compound & case & method & remark & result \\
\hline
acid-hydrolytic rupture of the Si–N linkage of Si(NH$_2$)$_2$F-NHSiH$_3$ (a molecular model of silicon nitride) by H$_3$O⁺ in aqueous media & no further explicit waters, etchant at 1 mol/L, associative path & ωB97M-V/SMD//B3LYP-D4 & this method missed its lab check; probably overstates the barrier, as another protonated group would leave first; a lower path may exist; with so few waters the separated reactants lie too high, so the etchant seems too reactive; ωB97M-V's Si-N barriers are far below those from measured etch rates & maximum Gibbs energy rise from the reactants or any minimum to a later transition state at 25 °C 132.3 kJ/mol; log10 of the Eyring rate constant per bond (s⁻¹) at 25 °C and 1 M etchant -10.4 \\
gas-phase dissociative electron attachment e⁻ + iPrOH → OiPr⁻ + H & parent molecule: isopropanol & ωB97M-V//ωB97X-D3(BJ) & not checked against measurements & thermochemical threshold at 0 K 2.70 eV \\
aqueous-phase [PbCl$_3$(H$_2$O)]− & seesaw, singlet & ωB97M-V/SMD//B3LYP-D4 with 12 explicit outer waters & - & total IAO charge on the outer water molecules -0.18 e \\
cassiterite (tin(IV) oxide) & Ga$_{\mathrm{i}}$ center, in the lowest form on its migration path & r²SCAN & not checked against measurements & lowest principal elastic dipole moment at charge +3 and E$_F$ = E$_v$ (positive sign: defect expands the lattice) 6.5 eV; elastic dipole P$_{mid}$ (intermediate eigenvalue, positive for outward expansion of the crystal), charge +3, E$_F$ = VBM 9.8 eV; maximum eigenvalue of the elastic dipole tensor P$_{ij}$ for q = +3 and E$_F$ = E$_{VBM}$ (positive = expansive) 17.8 eV \\